According to DFT-r2SCAN, amorphous Ni44P25Pt31 (remark: a learned potential made the glass) has a mass density (ρ) of 12.14 g/cc, a mean coordination number of 11.0, a bond length (mean) of 2.551 Å and an energy of formation ΔEf of -0.330 eV atom⁻¹.
At the a learned potential level, amorphous As0.6Se0.4 shows a mass density (ρ) of 4.336 g/cc, a number of atoms per unit volume of 34.12 atoms/nm³ and a mean coordination number of 2.61.
At the a learned potential level, amorphous Si93La7 oxynitride with 16% N shows a mass density (ρ) of 2.689 g/cc, a number of atoms per unit volume of 70.96 atoms/nm³ and a mean coordination of the cations of 4.16.
At the r²SCAN+rVV10 level, amorphous HfMgOxNy (Hf:Mg = 63:37, O:N = 50:50) (remark: a learned potential made the glass) shows a mass density (ρ) of 7.913 g/cc, a Young's modulus E of 147 GPa, an average cation coordination of 5.20, a bond length (mean) of 2.107 Å and an energy of formation ΔEf of -2.43 eV atom⁻¹.
According to r²SCAN+rVV10, amorphous As6Ge36S9Se49 (remark: a learned potential made the glass) has a mass density (ρ) of 4.210 g/cc, a Young's modulus E of 21.7 GPa, a mean coordination number of 2.75, a bond length (mean) of 2.387 Å and an energy of formation ΔEf of -0.172 eV atom⁻¹.
According to DFT-r2SCAN, amorphous Fe45Co28Al15Zr12 (remark: a learned potential made the glass) has a mass density (ρ) of 7.114 g/cc, a mean coordination number of 12.5, a bond length (mean) of 2.655 Å and an energy of formation ΔEf of -0.0748 eV atom⁻¹.
At the r²SCAN+rVV10 level, amorphous Si78B22 oxynitride with 16% N (remark: a learned potential made the glass) shows a mass density (ρ) of 2.331 g/cc, a Young's modulus E of 84.3 GPa, an average cation coordination of 3.75, a bond length (mean) of 1.599 Å and an energy of formation ΔEf of -2.52 eV atom⁻¹.
According to r²SCAN+rVV10, amorphous Si0.45Y0.31Al0.24O1.725 (remark: a learned potential made the glass) has a mass density (ρ) of 3.491 g/cc, a Young's modulus E of 94.3 GPa, an average cation coordination of 4.90, a bond length (mean) of 1.953 Å and an energy of formation ΔEf of -3.30 eV atom⁻¹.
According to r²SCAN+rVV10, amorphous SiBOxNy (Si:B = 54:46, O:N = 90:10) (remark: a learned potential made the glass) has a mass density (ρ) of 2.052 g/cc, a Young's modulus E of 46.5 GPa, an average cation coordination of 3.50, a bond length (mean) of 1.535 Å and an energy of formation ΔEf of -2.54 eV atom⁻¹.
At the DFT-r2SCAN level, amorphous Co85Zr15 (remark: a learned potential made the glass) shows a mass density (ρ) of 8.448 g/cc, a mean coordination number of 12.5, a bond length (mean) of 2.607 Å and an energy of formation ΔEf of -0.0131 eV atom⁻¹.
According to DFT-r2SCAN, amorphous Co75B15Fe10 (remark: a learned potential made the glass) has a mass density (ρ) of 8.359 g/cc, a mean coordination number of 12.3, a bond length (mean) of 2.443 Å and an energy of formation ΔEf of 0.0493 eV atom⁻¹.
According to r²SCAN+rVV10, amorphous Zn59Ge21W20 oxide (remark: a learned potential made the glass) has a mass density (ρ) of 5.731 g/cc, a Young's modulus E of 70.8 GPa, an average cation coordination of 4.51, a bond length (mean) of 1.914 Å and an energy of formation ΔEf of -1.84 eV atom⁻¹.
At the r²SCAN+rVV10 level, amorphous Ga0.52Ge0.28Si0.2O1.74 (remark: a learned potential made the glass) shows a mass density (ρ) of 4.085 g/cc, a Young's modulus E of 70.2 GPa, an average cation coordination of 4.34, a bond length (mean) of 1.810 Å and an energy of formation ΔEf of -2.08 eV atom⁻¹.
According to DFT-r2SCAN, amorphous B8Fe81Ni6Y5 (remark: a learned potential made the glass) has a mass density (ρ) of 7.302 g/cc, a mean coordination number of 12.3, a bond length (mean) of 2.591 Å and an energy of formation ΔEf of 0.0820 eV atom⁻¹.
At the r²SCAN+rVV10 level, amorphous Zr0.5Ti0.36Bi0.14O1.93 (remark: a learned potential made the glass) shows a mass density (ρ) of 5.548 g/cc, a Young's modulus E of 118 GPa, an average cation coordination of 6.18, a bond length (mean) of 2.107 Å and an energy of formation ΔEf of -3.26 eV atom⁻¹.
At the a learned potential level, SiO2-Y2O3-Al2O3 glass (molar ratio 54:26.3:19.7) shows a mass density (ρ) of 3.573 g/cc, a number of atoms per unit volume of 75.36 atoms/nm³ and a mean coordination of the cations of 5.026.
At the r²SCAN+rVV10 level, amorphous HfSiOxNy (Hf:Si = 70:30, O:N = 50:50) (remark: a learned potential made the glass) shows a mass density (ρ) of 8.046 g/cc, a Young's modulus E of 155 GPa, an average cation coordination of 5.33, a bond length (mean) of 2.040 Å and an energy of formation ΔEf of -2.45 eV atom⁻¹.
At the r²SCAN+rVV10 level, amorphous HfScOxNy (Hf:Sc = 65:35, O:N = 50:50) (remark: a learned potential made the glass) shows a mass density (ρ) of 8.144 g/cc, a Young's modulus E of 168 GPa, an average cation coordination of 5.74, a bond length (mean) of 2.134 Å and an energy of formation ΔEf of -2.74 eV atom⁻¹.
At the a learned potential level, amorphous Ga15Ge35S40Si10 shows a mass density (ρ) of 3.580 g/cc, a number of atoms per unit volume of 41.86 atoms/nm³ and a mean coordination number of 3.302.
According to r²SCAN+rVV10, amorphous SiYCaOxNy (Si:Y:Ca = 52:38:10, O:N = 80:20) (remark: a learned potential made the glass) has a mass density (ρ) of 3.729 g/cc, a Young's modulus E of 101 GPa, an average cation coordination of 5.11, a bond length (mean) of 2.071 Å and an energy of formation ΔEf of -2.97 eV atom⁻¹.
According to r²SCAN+rVV10, amorphous Se58Si42 (remark: a learned potential made the glass) has a mass density (ρ) of 3.137 g/cc, a Young's modulus E of 18.7 GPa, a mean coordination number of 2.85, a bond length (mean) of 2.307 Å and an energy of formation ΔEf of -0.328 eV atom⁻¹.
According to a learned potential, amorphous La0.45Al0.405Si0.145O1.573 has a mass density (ρ) of 4.572 g/cc, a number of atoms per unit volume of 69.00 atoms/nm³ and a mean coordination of the cations of 5.443.
At the DFT-r2SCAN level, amorphous Co18Fe65Hf17 (remark: a learned potential made the glass) shows a mass density (ρ) of 9.617 g/cc, a mean coordination number of 12.6, a bond length (mean) of 2.672 Å and an energy of formation ΔEf of 0.0180 eV atom⁻¹.
According to DFT-r2SCAN, amorphous W0.5Ni0.3P0.2 (remark: a learned potential made the glass) has a mass density (ρ) of 14.08 g/cc, a mean coordination number of 11.8, a bond length (mean) of 2.667 Å and an energy of formation ΔEf of -0.00584 eV atom⁻¹.